Simulation summary

Compound  Space group  Case  Method  Remark  Result
FeNi6  R-3  (11-20) surface, 9.8 Å film  r2SCAN+rVV10  -  workfunction 4.63 eV
Zr2Pt2GaAl  P-6m2  Ge_{Ga} defect, substitution level 1/6  DFT (r2SCAN)  -  mean density of states in a window of roughly ±0.4 eV centred on E_F 0.608 states/eV per atom
Zr2Ag2In3Sn  Fmmm  -  DFT (PBEsol)  -  longitudinal sound velocity v_l (polycrystalline) 4.384 km s⁻¹; transverse elastic wave velocity in the polycrystal 2.401 km s⁻¹; θ_D from elastic constants 292.6 K
LaCuO3  R-3c  Mn substituting for Cu, 1 in 8  hybrid DFT (HSE06)  -  mean density of states in a window of roughly ±0.4 eV centred on E_F 0.041 states/eV per atom; DOS spin polarization near E_F 98.74 %; M_tot per cell 2 μB; max. atomic spin moment m_s 2.953 μB
Mn3Sb2 (10-11)  R-3m  4.5 Å slab  DFT (PBEsol)  doubtful  mean density of states in a window of roughly ±0.2 eV centred on E_F 0.774 states/eV per atom; DOS spin polarization near E_F -23.62 %; max. atomic spin moment m_s 3.062 μB
SrIr2GaSn  P4/nmm  neutral C interstitial, 30-atom cell  DFT (r2SCAN)  -  mean density of states in a window of roughly ±0.4 eV centred on E_F 0.434 states/eV per atom
VTaC2  -  slab model of the (100) surface, ≈13 Å thick, V → Nb substitution at the outermost V sites  hybrid DFT (HSE06)  -  workfunction 3.47 eV
rhombohedral trinickel diselenide (0001)  R32  9.5 Å slab  DFT (PBEsol)  -  workfunction 5.21 eV
MgNiIn (010)  Pnma  6.4 Å slab  DFT (r2SCAN)  doubtful  mean density of states in a window of roughly ±0.2 eV centred on E_F 0.696 states/eV per atom
MgZr2N3  Pnma  Zn substituting for Mg, 1 in 8  hybrid DFT (HSE06)  -  mean density of states in a window of roughly ±0.4 eV centred on E_F 0.139 states/eV per atom
Sc5Ir3  P-1  neutral H_{i} defect, in the scandium-rich limit, using a cell of 32 atoms  hybrid DFT (HSE06)  doubtful: it includes the strain energy of another functional's geometry  formation energy -0.46 eV
ScPdNiGa (110)  F-43m  4.3 Å slab  r2SCAN-L  doubtful: it includes the strain energy of another functional's geometry  surface energy 1.16 J/m^2
Ta2RuSi2  C2/m  W_{Ta} defect (10-fold site), substitution level 1/12  GAM  -  mean density of states in a window of roughly ±0.4 eV centred on E_F 0.460 states/eV per atom
MgVN2  R-3m  (11-20) surface, 5.8 Å film  hybrid DFT (HSE06)  -  magnetic moment per atom 0.25 Bohr magnetons per atom
DyRh2Si2  I4/mmm  Zr substituting for Dy, 1 in 5  DFT (PBEsol)  -  mean density of states in a window of roughly ±0.4 eV centred on E_F 1.050 states/eV per atom; DOS spin polarization near E_F -60.41 %; M_tot per cell 19.15 μB; max. atomic spin moment m_s 4.655 μB
NbCo3  -  slab model of the (0001) surface, thickness: approx. 14 Å  DFT (PBEsol)  -  workfunction 4.91 eV
barium manganite (BaMnO3)  R3m  S_{O} defect (site 3 of 3), substitution level 1/18  r2SCAN+rVV10  -  M_tot per cell 6 μB; max. atomic spin moment m_s 2.627 μB
NpAsSe  P4/nmm  neutral V_{Se} defect, 24-atom host supercell  SOGGA  -  mean density of states in a window of roughly ±0.4 eV centred on E_F 2.010 states/eV per atom; DOS spin polarization near E_F 88.82 %; M_tot per cell 30.32 μB; max. atomic spin moment m_s 3.722 μB
Rb4MnBr6  R-3c  neutral Rb vacancy (8-fold site), 44-atom cell, from the pure elements  PET-OMat-S (machine-learned potential)  -  formation energy 3.04 eV
Co3Ga3Ge  R-3m  neutral Co_{Ge} defect, 28-site supercell, all Δμ = 0 relative to the elemental phases  SevenNet-0 (machine-learned potential)  -  formation energy 0.39 eV
NbCu2Zn3 (110)  P4/mmm  4.0 Å slab  DFT (PBEsol)  -  surface energy 1.64 J/m^2
Sc4PdAu2Ga  R-3m  Zn_{Ga} defect, substitution level 1/4  DFT (r2SCAN)  -  energy of substitution 0.42 eV
TiIr8 (110)  I4/mmm  5.7 Å slab  DFT (LDA)  doubtful: it includes the strain energy of another functional's geometry  surface energy 3.74 J/m^2
CoFe  Pm-3m  (110) surface, 7.9 Å film  TM  -  magnetic moment per atom 2.26 Bohr magnetons per atom
La2PdCu3Sn4  C222  Sb_{Sn} defect (site 2 of 3), substitution level 1/12  DFT (r2SCAN)  -  lattice constant a 6.458 Å; lattice parameter b 6.452 Å; lattice constant c 10.50 Å; mean dopant-site bond length (CN = 4) 2.658 Å; relative change in volume per atom 0.246 %
Be4CoAl  F-43m  Ni substituting for Co, 1 in 8  r2SCAN+rVV10  -  M_tot per cell 0.997 μB; max. atomic spin moment m_s 0.161 μB
PtSi2  Pnnm  Ir_{Pt} defect, substitution level 1/8  OFR2  -  mean density of states in a window of roughly ±0.4 eV centred on E_F 0.337 states/eV per atom
WCr3  Fm-3m  -  hybrid DFT (HSE06)  -  mean density of states in a window of roughly ±0.2 eV centred on E_F 0.257 states/eV per atom
CsK4H5 (110)  C2/m  11.5 Å slab  GAM  -  calculated electronic band gap 2.13 eV
Sr2Ca2Bi2S  I4/mmm  -  hybrid DFT (HSE06)  -  calculated minimum direct energy gap 1.196 eV; reciprocal of the direction-averaged inverse hole effective mass 0.238 m₀
Pt8Sb (110)  I4/mmm  11.9 Å slab  DFT (r2SCAN)  -  workfunction 5.56 eV
Ba4Zn  I4/m  -  HSE12s  -  mean density of states in a window of roughly ±0.4 eV centred on E_F 1.160 states/eV per atom